First-principles data

Calculations on beta-LiGaO2 with r2SCAN meta-GGA yield a calculated energy band gap of 3.97 eV. When LiGaO2 (Pna21) is measured, the band gap is 5.6 eV (orthorhombic).